Computed values

F<sub>5</sub>O<sub>2</sub>Pb<sub>2</sub>V in P-1, triclinic | r2SCAN | single-crystal elastic constant C24 5.9 GPa | single-crystal elastic constant C25 -6.1 GPa | single-crystal elastic constant C26 -2.2 GPa | single-crystal elastic constant C34 8.0 GPa | single-crystal elastic constant C35 0.3 GPa | single-crystal elastic constant C36 -5.7 GPa